First-principles data

Ag2BaAs2 [I4/mmm, tetragonal]
functional: DFT (r2SCAN)
absorption of a small sphere in water (400 to 700 nm): 13 μm²/μm³
absorption of a small sphere in water (700 to 1350 nm): 3.9 μm²/μm³

Sc2CoPt [P4/mmm]
functional: DFT (r2SCAN)
absorption of a small sphere in water (400 to 700 nm): 17 μm²/μm³
absorption of a small sphere in water (700 to 1350 nm): 7.9 μm²/μm³